Computed values

formula & system & theory & remark & lattice constant a [Å] & lattice constant b [Å] & lattice constant c [Å] \\
\hline
Lu-substituted polar orthorhombic ZrO$_2$ with Lu on 6.25% of cation sites and 1.56% of the O sites vacant to compensate it & zero stress, one Zr$_{30}$Lu$_2$O$_{63}$ special quasirandom structure (SQS) & DFT-LDA & not checked against measurements & 5.215 & 5.026 & 5.054 \\